DFT results

optB88-vdW predicts that Y6Sb5Se [C2/m] has a density of states N(E) averaged over approximately E_F ± 0.4 eV of 0.241 states/eV per atom.
PBEsol predicts that Ta substituting for Zr in HfZr2TiSi8 [Amm2] (16.7% Ta) has a density of states N(E) averaged over approximately E_F ± 0.4 eV of 0.307 states/eV per atom.
r²SCAN gives RhPO5 [C2/c] a density of states N(E) averaged over approximately E_F ± 0.4 eV of 0.378 states/eV per atom, a degree of spin polarisation around E_F of -27.88 % and a maximum local spin moment of 0.558 μ_B.
r²SCAN gives a substitutional Ag impurity at the Pd site (next to 4 Cu, 4 In and 3 Ni) in PdNiCuIn2 [P3m1] (16.7% Ag) a density of states N(E) averaged over approximately E_F ± 0.4 eV of 0.459 states/eV per atom.